Computed values

We ran r2SCAN on Sc6As2S in C2/m, #12 and found that its density is 4.10 g/cm³, its energy above competing phases is 3 meV/atom, its cohesive energy is 4.85 eV/atom and its states at Fermi level is 0.62 per eV per atom.
When Cu2ZnSiTeSe3 in Cm, #8 is calculated with r2SCAN+rVV10, the density is 5.49 g/cm³, the energy above competing phases is 27 meV/atom and the cohesive energy is 3.55 eV/atom.
We ran r2SCAN on Mg2NiIr5B2 (magnesium nickel iridium boride) in P4/mbm, #127 and found that its density is 14.33 g/cm³, its energy above competing phases is -22 meV/atom, its cohesive energy is 6.04 eV/atom and its states at Fermi level is 0.37 per eV per atom.
When CoB (cobalt boride) in Cmcm, #63 (no spin) is calculated with r2SCAN+rVV10, the density is 7.64 g/cm³, the cohesive energy is 5.93 eV/atom and the states at Fermi level is 0.311 per eV per atom. In the lab, CoB (orthorhombic, Pnma) shows a density of 7.25 g/cm³.